crystal  symmetry  system  theory  calculated electronic band gap [eV]  experimental value
WSeTe  P-3m1, trigonal  -  PBE  0.53  -
BiSb3Se6  -  sheet  PBEsol  0.51  -
ordered Ta0.5Nb0.5N  Imm2, orthorhombic  with the lattice vectors of TaWN2  SCAN  0.00  -
Mg4SnSiO8  F-43m, cubic  -  HSE06@PBE  4.98  -
fluorite calcium fluoride  -  -  PBE  7.42  band gap = 11.8 eV (indirect)
Cu2NF  P-4m2, tetragonal  -2.4% biaxial strain parallel to (001)  PBEsol  0.00  -
TiSiGe  C2/m, monoclinic  +1.2% biaxial strain parallel to (001)  revTPSS  0.00  -
bismuth trifluoride  Pnma, orthorhombic  -  HSE06@PBE  6.55  -